Calculations on an O atom (neighbours Ga at 1.85 Å (which has 4 O), Zn at 2.11 Å (4 O), Zn at 2.14 Å (4 O), In at 2.17 Å (6 O)) in amorphous-phase InGaZnO4 (defect-free quenched configuration #2, spectral broadening 1 eV, measured ZnO peak used as the energy calibration standard) with r2SCAN with a full core hole (remark: such values missed their lab check; a learned potential made the glass) yield an O K-edge absorption onset at a cross section of 0.25 Mb of 532.64 eV, a centre of gravity of the oxygen K-edge X-ray absorption spectrum over 528–548 eV of 538.15 eV, a 1st peak energy in O K-XANES (of 2 peaks) of 534.4 eV and an O K-edge XAS peak position (peak 2 of 2) of 538.0 eV.